Within HSE06, Se substituting for S (site 4 of 4) in In3GaS4 (Pm) (1 in 16) is found to have a calculated largest Eg near the Fermi energy of 2.644 eV and a calculated HOMO-LUMO energy gap ΔEHL of 2.644 eV.
A neutral N interstitial in Ag2Cu7 (C2/m) (27-atom cell, Ag-rich) was studied in PBEsol, where its energy of formation equals 1.55 eV.
NaAu₃Co₄O₈ (Imm2, #44) was studied in HSE06, where its mean bond length at the Na site for 2-fold coordination equals 2.109 Å.
Within r²SCAN, a substitutional Zn impurity at the Si site in CaCo₂SiGe (I4mm, #107) (site fraction 1/5) is found to have a ΔE_sub of 1.75 eV.
Within PBEsol, La₄OsRhFe₂Si₈ (Cm, #8) is found to have a volume per atom of 18.1 Å³ per atom.
Within HSE06+D3(BJ), Mg₄AlGa₃S₁₀ (Cm, #8) is found to have a calculated bandgap energy of 2.55 eV.
A (001)-oriented film of Mg₄Y₃Cu₂ (thickness ≈ 8 Å, indices referred to the ordered cell, Lu substituted for the outermost Y) was studied in r²SCAN, where its work function φ equals 3.33 eV.
A freestanding sheet of Zr₃S₃Se₂Te (Cm, #8) (2 ML) was studied in HSEsol, where its calculated bandgap energy equals 0.52 eV.
Within SCAN+rVV10, HfTi₂O(100) (Cmmm, #65) (d_slab = 9.2 Å) is found to have an electronic density of states near the Fermi level (within about 0.2 eV) of 0.793 states/eV per atom.
Within PBEsol, Sc₂BiTe (R3̄m, #166) is found to have a heat of formation of -0.97 eV/atom.
Within PBEsol, a neutral vacancy on the Hf sublattice in Hf₂CoAl₃ (P6₃/mmc, #194) (36-site supercell) (remark: doubtful) is found to have a net spin magnetization integrated over the cell of 3.904 μ_B.
Within SOGGA, a neutral vacancy on the O sublattice (site 1 of 8) in HfNb₂TiO₈ (Pm, #6) (24-atom cell, μi = μi(pure element)) (remark: doubtful: it includes the strain energy of another functional's geometry) is found to have an energy of formation of 5.80 eV.
W substituting for Nb in LiNbO2 (P63/mmc) (1 in 8) was studied in r²SCAN (remark: doubtful), where its ΔE_sub equals 3.61 eV.
Within HSE06, a (100)-oriented film of EuZnSbF (~8 Å thick, outermost Sb replaced by Bi) is found to have a net magnetic moment μ of 1.75 μB/atom.
Li₁₂BiSb₃ (Imm2, #44) was studied in PBEsol, where its mean bond length at the Sb site for 11-fold coordination equals 2.881 Å.
Within N12, a neutral vacancy on the Sr sublattice (next to 4 Br and 3 Cl) in SrClBr (Pm, #6) (24-site supercell) is found to have a calculated largest Eg near the Fermi energy of 2.735 eV and a calculated HOMO-LUMO energy gap ΔEHL of 1.720 eV.